First-principles data

Ge (Fd-3m, cubic), tensile loading in the [100] direction, uniaxial stress state / r2SCAN meta-GGA / min. Ge-Ge distance at max. stress (neighbors defined at zero strain): 2.62 angstrom / maximum Ge-Ge distance at maximum stress among pairs that are neighbors at zero strain: 2.62 angstrom